PET-OMat-S (machine-learned potential) run on orthorhombic FeW₇Ni₂ in No. 38 finished: E_f = 0.1 eV/atom